[r2SCAN + SOC] YPtSn (No. 62), r2SCAN-optimized geometry with lattice parameters b < a < c: ballistic-limit conductance per cross-sectional area, current crossing the (111) plane = 0.429 ×10¹⁵ S/m²
[r2SCAN ΔSCF on HSE06 geometries] bilayer of a-Al2O3 on top of a-InGaZn4O7, O atom (bonded to 2 Al at 1.73 to 1.78 Å and 1 Zn at 1.91 Å; 2.9 Å from the defect's centre; 0.8 Å into the amorphous Al2O3 from the interface) at an O vacancy with added 2 H (charge +2; 0.1 Å into the amorphous Al2O3 from the interface) in a stack (remark: atoms' shifts narrowly missed their lab check; one small model of the interface; includes a wider rearrangement of the stack; atoms move off their sites; includes this model's interface dipole): O 1s chemical shift from the average binding energy in the bulk-like region of the amorphous InGaZn4O7 in the absence of the defect = 0.90 eV
[ωB97M-V//ωB97X-D3(BJ)] gaseous IrH, name: iridium monohydride (remark: the singlet is spin-contaminated, so the true gap is probably about twice this): singlet–triplet splitting ΔE_ST (singlet minus triplet, no ZPE) = 0.23 eV
[HSE06 + transition-state theory with a kT/h prefactor] an O vacancy near the interface of amorphous Al2O3 on bixbyite In2O3(001), 5.1 Å into the amorphous Al2O3 from interface 2, total charge +1, reaction: H in the O vacancy → the vacancy + H on a nearby anion (remark: one path at one site in one model; not checked against measurements): log10(k_forward [s⁻¹]), ZPE included, at 125 °C = -18.9, log10(k_forward [s⁻¹]), ZPE included, at 400 °C = -5.7
[HSE06 at r2SCAN's lattice] alpha-quartz SiO2 (P3221), C on Si's site next to N on O's site, charge 0, C1 symmetry, local vibrational mode: the highest of 4, in a phonon gap (remark: its lab check passed, but had no case like this): harmonic vibrational frequency = 1041 cm-1
[RPBE ΔSCF on r2SCAN+rVV10 geometries] bare Mo(110), C atom (in C2H6N; bonded to 3 H and N; one of 4 alike) of reacted Sn(NMe2)4 (split into C4H12N2Sn (on Mo) and 2 × C2H6N (on Mo)), coverage 0.89 per nm² (remark: not checked against measurements; other products may be lower): C 1s binding energy shift with respect to C bound to 3 H and one N in gas-phase TDMASn after adding the work function of the adsorbate-free surface = -1.05 eV
[DD-PBE0 on r2SCAN+rVV10 geometries] rutile TiO2, (101) film strained by 50% of its lattice mismatch with SnO2, P1 phase (remark: not checked against measurements; its symmetry isn't settled): calculated bandgap = 3.11 eV
[rev-vdW-DF2//r2SCAN+rVV10] clean Si(001)-2×1 having a lone arsenic atom in the subsurface position just under the site, reaction PH3(g) → PH2* + H* (dissociative adsorption) at the two atoms of one dimer (bare Si and bare Si), 2.36 nm² simulation cell (remark: not checked against measurements): adsorption energy before reaction (negative if bound) = -1.10 eV, reaction energy ΔE, separated reactants → product = -1.97 eV
[r2SCAN ΔSCF] amorphous In-Ga-Zn oxide (In:Ga:Zn = 3:1:1), O atom (of a hydroxyl; neighbours Ga at 1.94 Å (which has 4 O), Zn at 2.06 Å (4 O); H at 0.972 Å; 0.97 Å from the defect) at interstitial H (charge +1; as a hydroxyl; nearest metals Ga at 2.4 Å, Zn at 2.7 Å, Zn at 2.8 Å, Zn at 2.9 Å and Ga at 3.0 Å) (remark: a learned potential made the glass; without the cell's charged background, about 0.2 eV higher per unit of positive charge): ΔBE(O 1s) relative to the O mean in the defect-free film = 1.87 eV
[DFT-r2SCAN] amorphous oxide with a metal composition of In:Ga:Zn = 1:1:2, Ga atom (bonded to 5 O at 1.86 to 2.00 Å), undefected host, quenched structure no. 3 (remark: such values missed their lab check; a learned potential made the glass; the sign means little, as η is near 1): quadrupole interaction constant C_Q of the ⁷¹Ga nucleus = -17.7 MHz, EFG asymmetry parameter η = 0.97
[r2SCAN with semicore states] low-density a-InGaZnO4 model with ρ = 5.24 g·cm⁻³, O atom (bonded to 2 Ga and 1 Zn at 1.82 to 2.01 Å), undefected host, quenched structure no. 6 (remark: such values missed their lab check; a learned potential made the glass): ¹⁷O quadrupole coupling C_Q (eQV_zz/h) = 4.26 MHz
[PBE0-D3(BJ)//ωB97X-D3(BJ)] gas-phase dissociative electron attachment e⁻ + ZrCpMe3 → ZrCpMe2 + CH3⁻ (remark: not checked against measurements): thermochemical threshold at 0 K = 3.06 eV
[DFT-r2SCAN] amorphous-phase In2O3, In atom (bonded to 5 O at 2.09 to 2.22 Å), undefected host, quenched structure no. 2 (remark: such values missed their lab check, which had only other elements; a learned potential made the glass): ¹¹⁵In quadrupolar coupling constant C_Q = 222 MHz, EFG asymmetry parameter η = 0.29
[r2SCAN + one-dimensional multiphonon theory with HSE06 coupling] monoclinic ZrO2 (No. 14), lithium atom occupying a zirconium lattice site (Li_Zr), total spin moment of 1 μB in the 0 charge state and 0 μB in the -1 charge state (remark: such values missed their lab check badly, and real capture can be far faster): electron capture cross section by direct multiphonon emission at 300 K for the defect in charge state 0 = 1.1e-22 cm²
[LAK on r2SCAN geometries] amorphous oxide with a metal composition of In:Ga:Zn = 10:1:1, O atom (bonded to 3 In at 2.08 to 2.16 Å), undefected host, quenched structure no. 2 (remark: such values missed their lab check; a learned potential made the glass): ¹⁷O quadrupole coupling C_Q (eQV_zz/h) = 4.69 MHz
[ωB97M-V/SMD//B3LYP-D4] second intermediate in the aqueous oxidation of the Si-Si bond of SiH2(OH)-SiH2OH (a cluster model of silicon) by H2O2, 3 further explicit waters, etchant at 1 mol/L, multistep oxidation; at this point: adduct: Si-Si Wiberg bond order (bond to the leaving group) = 0.93, net atomic charge of the silicon centre from intrinsic atomic orbitals = 0.76 e, IAO charge on the leaving Si = 0.82 e